First-principles data

crystal  space group  system  theory  remark  result  experiment
BaCaBiTaO6  R3  -  DFT-PBEsol  -  lowest optical phonon at the zone centre (negative if imaginary) 83.51 cm⁻¹; mean electronic relative permittivity 5.419; long-wavelength refractive index (mean over directions) 2.328; birefringence (extraordinary less ordinary index) -0.066  -
SnB₂TiS₆  R3̄  +1% biaxial strain in (0001), no Poisson relaxation  DFT (LDA)  -  energy relative to the unstrained cell 1.589 meV/atom; mean in-plane stress, positive in tension 1.683 GPa  -
Ag₂Cu₃Al₂  C2/m  uniaxially strained by -3% along [001], zero transverse strain  DFT-HSE06  -  density of states within about 0.2 eV of the Fermi level 0.232 states/eV per atom; energy relative to the unstrained cell 7.227 meV/atom; uniaxial stress, positive in tension -5.700 GPa  -
Ag₂SiTeO₆  R3  -  DFT-r2SCAN  without LO-TO splitting  top optical phonon 729 cm⁻¹  -
zinc-blende SiGe  F-43m  -  DFT-HSE06  -  computed band gap 1.13 eV  Si0.5Ge0.5 (alloy, amorphous): optical gap 1.45 eV (film, hydrogenated a-Si,Ge:H, about 50 at.% Ge, glow discharge, Tauc plot)
Na₂YScS₄  P3̄m1  -  DFT-PBEsol  -  lowest optical phonon at the zone centre (negative if imaginary) 43.83 cm⁻¹; mean lattice thermal conductivity at 300 K 4.184 W/(m K); lattice thermal conductivity across the c axis at 300 K 5.457 W/(m K); lattice thermal conductivity along the c axis at 300 K 1.640 W/(m K); mean lattice thermal conductivity at 300 K with a single isotope of each element 4.196 W/(m K)  -
Ba2InAsO6  Fm-3m  -  OFR2  -  energy of formation -2.17 eV per atom  -
CaHfAu₂  P4/mmm  -  DFT-HSE06  -  volume 21.9 Å³ per atom  -
Mg₂CdZnS₄  P3m1  -  B1WC  -  computed smallest direct gap 2.987 eV  -
MgLaScCd  F4̄3m  uniaxially strained by +1% along [100]  DFT-HSE06  without LO-TO splitting  top optical phonon 213 cm⁻¹  -
TaRhNiAu  I4̄m2  -  DFT-PBEsol  -  density of states within about 0.2 eV of the Fermi level 0.393 states/eV per atom; mean Fermi velocity 4.971 10⁵ m/s; shear modulus (Hill average) 97.56 GPa; Young's modulus (Hill average) 258.8 GPa; elastic constant C11 325.9 GPa; elastic constant C12 217.6 GPa  -
Ti₂AgB₂  Cmmm  -  DFT-HSE06  -  computed band gap 0.00 eV  -
Ag2ZnSiO4  Pc  -3% biaxial strain in the (001) plane  DFT-HSE06  without LO-TO splitting  top optical phonon 949 cm⁻¹  -
MgHgSi2As4  I-4  on the lattice of MgHgSi2P4  DFT-r2SCAN  -  mean distance to the nearest neighbour 2.337 Å; mean distance from the As site to its 4 nearest neighbours 2.397 Å  -
YNiCuSi₂  I4̄m2  -  DFT-r2SCAN  -  resistivity times mean free path, ρλ (along c) 8.439 10⁻¹⁶ Ω m²  -
BeZn₂STe₂  P6₃mc  -  DFT-PBEsol  -  computed smallest direct gap 0.505 eV  -